DFT results

* Al2SbP (I-42d): DFT (r2SCAN) bulk modulus K 71 GPa
* LaNi5Zn7 (Imm2): DFT (r2SCAN) bulk modulus K 124 GPa
* W2CoB2 (Immm): DFT (r2SCAN) bulk modulus K 359 GPa
* KBa2As5 (Cmc2_1): r2SCAN+rVV10 bulk modulus K 35 GPa
* Cu2CdSiSe3S (Cm): DFT (r2SCAN) bulk modulus K 70 GPa
* Ti(CO3)2 (Pa-3): r2SCAN+rVV10 bulk modulus K 63 GPa
* CdP4 (P21/c): DFT (r2SCAN) bulk modulus K 64 GPa
* MgSb2O4 (P42/mbc): DFT (r2SCAN) bulk modulus K 57 GPa
* MgCrTi(PO4)3 (R3c): r2SCAN+U bulk modulus K 142 GPa
* La3Mg3Ru2 (P4/mmm): r2SCAN+rVV10 bulk modulus K 51 GPa
* W2B (I4/mcm): r2SCAN+rVV10 bulk modulus K 354 GPa
* Cu2CdSnTe2Se2 (Fmm2): r2SCAN+rVV10 bulk modulus K 57 GPa
* CaBi2O5 (Pbca): DFT (r2SCAN) bulk modulus K 81 GPa
* Li3Pt3As2 (Cmcm): DFT (r2SCAN) bulk modulus K 95 GPa
* MnFe3Al4 (I4/mmm): DFT (r2SCAN) bulk modulus K 118 GPa
* Os2Ir (Cmcm): DFT (r2SCAN) bulk modulus K 412 GPa
* Sr4MnTi3O12 (Im-3m): r2SCAN+U bulk modulus K 189 GPa
* Mg26SiSe27 (Fm-3m): DFT (r2SCAN) bulk modulus K 66 GPa
* CaNiGa4 (Cmcm): DFT (LDA) bulk modulus K 85 GPa
* LiGeSbSe3 (P3m1): r2SCAN+rVV10 bulk modulus K 45 GPa
* HgCd4Ga2Se8 (P2): r2SCAN+rVV10 bulk modulus K 46 GPa
* Hf3AlB8 (P6/mmm): DFT (LDA) bulk modulus K 246 GPa
* LiSr2Zn (Amm2): DFT (r2SCAN) bulk modulus K 19 GPa
* AgZnAl (P3m1): DFT (r2SCAN) bulk modulus K 97 GPa
* AuZn4 (I4/m): DFT (r2SCAN) bulk modulus K 110 GPa
* Ti4NiBi2 (I4/mcm): DFT (r2SCAN) bulk modulus K 89 GPa
* NaBi5Nb4O18 (Cm): DFT (r2SCAN) bulk modulus K 68 GPa
* Cd4OF6 (P4_2/nmc): DFT (r2SCAN) bulk modulus K 106 GPa
* SrRhAl4Si2 (P4/mmm): DFT (r2SCAN) bulk modulus K 95 GPa
* Mg2AgGa3 (Pmm2): DFT (r2SCAN) bulk modulus K 65 GPa
* high-temperature clinoenstatite (MgSiO3) (C2/c): DFT (r2SCAN) bulk modulus K 120 GPa; vs experimental value: bulk modulus 104 GPa (clinoenstatite HP-C2/c, high-pressure phase)
* orthorhombic perovskite ScCrO3: DFT (r2SCAN) bulk modulus K 219 GPa